Computed values

Q: What does r²SCAN give for Cr2MnC2 in Cmcm?
A: The energy of formation is 0.04 eV/atom.